Simulation summary

With r²SCAN-D4//ωB97X-D3(BJ), we obtain for the gas-phase dissociative electron attachment e⁻ + Ir(C5Me5)(CO) → Ir(C5Me5)⁻ + CO (remark: not checked against measurements; a ground state's spin is unsure) a thermochemical reaction threshold ΔE(0 K) of 2.34 eV.

With rev-vdW-DF2, we obtain for the band of the Hf-O stretch of O bonded to Hf and Si (mixed with the skeletal bend at Si bonded to three C and O; one mode per cell) at the reacting site after the step O-H* + SiMe3Cl → O-SiMe3* + HCl on hydroxylated monoclinic HfO2(-111), with 2.3 terminal OH and 2.3 bridging OH per nm² (1.3 nm² cell) (remark: such values missed their lab check in r2SCAN+rVV10; the product may have lower forms; less sure, as it couples to atoms that were held) a harmonic frequency of 408 cm⁻¹.